First-principles data

Within r2SCAN, monoclinic Ag5PS4ICl (Pm) is found to have a mixing energy relative to Ag5PS4I2 and Ag5PS4Cl2 in the Amm2 structure of -3.144 meV per atom.